B2Ta in P6/mmm (on the lattice of VB2) was studied in rSCAN, where its average DOS within approximately ±0.2 eV of the Fermi level equals 0.223 states/eV per atom and its average Fermi velocity equals 11.64 10⁵ m/s. CNTiV in P4/mmm was studied in PW91, where its average DOS within approximately ±0.2 eV of the Fermi level equals 0.518 states/eV per atom and its average Fermi velocity equals 4.976 10⁵ m/s. CrS4V in P-6m2 (+0.75% biaxial strain in the (0001) plane) was studied in PBE+D3(BJ), where its average DOS within approximately ±0.2 eV of the Fermi level equals 0.352 states/eV per atom, its spin polarization P close to the Fermi level equals -26.37 %, its largest atomic spin magnetic moment equals 0.595 Bohr magnetons, its elastic strain energy equals 1.020 meV atom⁻¹ and its average in-plane stress (tensile positive) equals 1.692 GPa. Pb4Pt in P4/nbm was studied in PW91, where its average DOS within approximately ±0.2 eV of the Fermi level equals 0.503 states/eV per atom. Within DFT (LDA), rocksalt NTi in Fm-3m (+0.5% uniaxial strain along [111]) is found to have an average DOS within approximately ±0.2 eV of the Fermi level of 0.423 states/eV per atom and an average Fermi velocity of 7.025 10⁵ m/s. CeMoSi in P4/nmm (on the lattice of CeFeSi) was studied in DFT-PBEsol, where its average DOS within approximately ±0.2 eV of the Fermi level equals 1.488 states/eV per atom. Within DFT (LDA), Br3Ru in P63/mcm (-1.2% biaxial strain in the (0001) plane) is found to have an average DOS within approximately ±0.2 eV of the Fermi level of 0.649 states/eV per atom, an elastic strain energy of 1.334 meV atom⁻¹ and an average in-plane stress (tensile positive) of -0.845 GPa. BrCrMgP in Pmm2 (+4.5% shear strain between [010] and [001]) was studied in DFT (r2SCAN), where its average DOS within approximately ±0.2 eV of the Fermi level equals 0.380 states/eV per atom, its average Fermi velocity equals 2.932 10⁵ m/s, its spin polarization P close to the Fermi level equals 100 % and its largest atomic spin magnetic moment equals 3.714 Bohr magnetons.